DFT results

formula & space group & system & method & remark & result \\
\hline
ordered CsVBr$_{2.5}$Cl$_{0.5}$ & Amm2 & - & DFT-LDA & not the ground state; doubtful: the gap is so narrow that the bands may be inverted & hole eff. mass (directional harmonic avg.) 2.644 m_e \\
AuScBa$_2$O$_4$ & P4/mmm & - & GGA-PBEsol & - & electron effective mass m* 1.17 m_e \\
Sn$_2$Se$_3$ & P$\bar{3}$m1 & - & rVV10 & - & lowest q = 0 optical phonon frequency ν$_{opt}$ (minus sign if imaginary) 37.06 cm-1 \\
ordered K$_{0.5}$Na$_{0.5}$ZrO$_3$ & Cm & - & GGA-PBEsol & - & ω$_{max}$(Γ) of the simulation cell 954.3 cm-1 \\
RhCu2Al2 & Cm & - & HSE & - & formation energy from the elements -0.5 eV/atom \\
Rh$_3$NiMg$_8$ & C2/m & - & GGA-PBEsol & - & electronic density of states near the Fermi level (within about 0.4 eV) 0.345 states/eV per atom; Voigt–Reuss–Hill shear modulus 43.35 GPa; Young's modulus E in the Hill approximation 106.6 GPa; ω$_{max}$(Γ) of the simulation cell 322.4 cm-1; formation energy referenced to the I4/mmm phases of Mg$_2$Rh and Mg$_2$Ni -3.240 meV per atom; ν$_{VRH}$ 0.230 \\
Al$_3$In$_4$P$_6$As & Cm & - & GGA-PBEsol & - & computed band gap 1.4 eV \\
Co$_4$W$_2$NbZrTa$_4$ & Amm2 & -0.75% biaxial strain parallel to (001) & r²SCAN & - & electronic density of states near the Fermi level (within about 0.4 eV) 0.881 states/eV per atom; elastic strain energy 1.529 meV per atom; mean in-plane stress σ$_∥$ (positive = tensile) -2.206 GPa \\
Sn$_4$NiPd$_2$ & R$\bar{3}$m & - & MACE-MPA-0 (machine-learned potential) & - & K$_0$ 84 GPa \\
Cu$_7$Rh & Fm$\bar{3}$m & - & PET-OMat-S (machine-learned potential) & without LO-TO splitting & highest-frequency Γ mode without LO–TO splitting 265 cm-1 \\
Sn3Ge3SiC & Pm & - & GGA-PBEsol & doubtful: this method may have relaxed the cell to another structure than the given one & formation energy from the elements 0.4 eV/atom \\
Hg2SnGeP4 & I-4 & - & HISS & - & computed E$_g$^dir 1.109 eV; hole eff. mass (directional harmonic avg.) 0.160 m_e \\
PbCd3S2Te2 & P3m1 & - & GGA-PBEsol & without LO-TO splitting & highest-frequency Γ mode without LO–TO splitting 252 cm-1 \\
HgAg$_2$GeTe$_4$ & I$\bar{4}$ & under biaxial strain of +1.5% in the (001) plane, other dimensions fixed & HSE & - & computed band gap 0.5 eV \\
HgMg3Te2Se2 & Amm2 & - & HSE & doubtful: it includes the strain energy of another functional's geometry & formation energy referenced to the Amm2 phases of HgMg$_3$Te$_4$ and HgMg$_3$Se$_4$ 17.11 meV per atom \\
NbSiC2 & P63mc & - & GGA-PBEsol & - & single-crystal elastic constant C33 395.1 GPa; single-crystal elastic constant C44 42.51 GPa; ν$_{VRH}$ 0.320; polycrystalline P-wave velocity 7.905 km s⁻¹; polycrystalline transverse sound velocity 4.065 km s⁻¹; Debye temperature from elastic constants 589.7 K \\
CaNi2Si2N & I4/mmm & - & DFT-LDA & - & electronic density of states near the Fermi level (within about 0.2 eV) 0.311 states/eV per atom \\
PtS$_2$ & P6$_3$mc & under biaxial strain of +1.6% in the (0001) plane, other dimensions fixed & PET-OMAD-S+D3(BJ) (machine-learned potential) & doubtful: it relaxed to a cell whose proportions differ from the given one's by over 8% & elastic strain energy 6.394 meV per atom; mean in-plane stress σ$_∥$ (positive = tensile) 3.603 GPa \\
CdGaSn2 & P4/mmm & - & PET-MAD-S 1.6 (machine-learned potential) & - & lowest q = 0 optical phonon frequency ν$_{opt}$ (minus sign if imaginary) 20.34 cm-1 \\
BiAlBa$_2$O$_6$ & Fm$\bar{3}$m & - & HSE & - & electron effective mass m* 0.18 m_e \\
Co7Ag & Fm-3m & - & MACE-MPA-0 (machine-learned potential) & - & Voigt–Reuss–Hill shear modulus 87.82 GPa; Young's modulus E in the Hill approximation 226.8 GPa; single-crystal elastic constant C11 252.8 GPa; single-crystal elastic constant C12 145.4 GPa; single-crystal elastic constant C44 122.1 GPa; ν$_{VRH}$ 0.291 \\
Sn2Ge4SiC & Fmm2 & - & r²SCAN & - & mass density 5.382 g cm⁻³; average nearest-neighbour interatomic distance 2.259 Å; a 7.869 Å; b 7.961 Å; c-axis length 11.19 Å; C–neighbour distance averaged over the 2 closest atoms 2.063 Å \\
Zn$_3$S$_2$Te & I$\bar{4}$m2 & +1.2% biaxial strain parallel to (001) & HSE & - & cell volume per atom 23 Å^3/atom \\
XeF2 & I4/mmm & at 6 GPa & rVV10 & without LO-TO splitting & highest-frequency Γ mode without LO–TO splitting 470 cm-1 \\